DFT results

| crystal | symmetry | functional | remark | RPA energy release (−ΔE) for the N2 uptake reaction [eV per molecule] |
|---|---|---|---|---|
| cubic Sc4Ir7Ge6 | Im-3m | the RPA on a reaction (on r2SCAN's orbitals) | - | 2.63 |
| B20 manganese silicide | - | the RPA on a reaction (on r2SCAN's orbitals) | - | 3.15 |
| cubic MgTaOs2 | Fm-3m | the RPA on a reaction (on r2SCAN's orbitals, with some energies from r2SCAN) | from its rivals | 4.31 |